With DFT-r2SCAN, we obtain for ZrB3 in R-3m an incompressibility of 194 GPa.
With r2SCAN+rVV10, we obtain for cubic InP(111)B grown on hexagonal MoS2(0001) a work of separation per unit area of 0.346 J m⁻², a shortest nearest-neighbour distance across the interface of 2.61 Å and a potential step due to the interface dipole of 0.279 eV.